Computed values

According to r²SCAN, Si/Ti co-doped tetragonal HfO2 (P42/nmc) with 6.25% Si and 6.25% Ti on the cation sites (stress-free, one quasi-random Hf28Si2Ti2O64 cell) (remark: the same calculation in r2SCAN+rVV10 missed its lab check; the polar phase is strongly distorted; the tetragonal cell is distorted, and is tetragonal only on average) has a relative energy (polar Pca2_1 phase = 0) of -20.8 meV per formula unit.

At the G0W0@ωB97X-D3(BJ)//ωB97X-D3(BJ) level, gaseous WOCl4(OMe2) (name: tetrachloro(dimethyl ether)oxotungsten) (remark: not checked against measurements) shows a binding energy of occupied level 1 counted down from the HOMO, degenerate levels counted once of 10.7 eV, a binding energy of occupied level 2 counted down from the HOMO, degenerate levels counted once of 11.3 eV, a binding energy of occupied level 3 counted down from the HOMO, degenerate levels counted once of 11.5 eV, a binding energy of occupied level 4 counted down from the HOMO, degenerate levels counted once of 11.5 eV, a binding energy of occupied level 5 counted down from the HOMO, degenerate levels counted once of 11.8 eV and a binding energy of occupied level 6 counted down from the HOMO, degenerate levels counted once of 12.1 eV.